Formula, System, Functional, Remark, Eea relative to the bulk conduction-band edge (positively polarised face) [eV], "χ (bulk CBM, P⁻ surface) [eV]"
a free-standing (101) film of 8 cation layers cut from polar orthorhombic (Pca21) Hf0.5Zr0.5O2, "polar axis c, Hf and Zr in alternate planes, with 1 NH3 taken up on each face per 37 Å² cell", one-shot HSE06 on r2SCAN+rVV10 orbitals and geometries, not checked against measurements; it may have no barrier to the lower form; sensitive to the arrangement of H; only metastable; the k-mesh can miss a band edge, 0.57, 2.45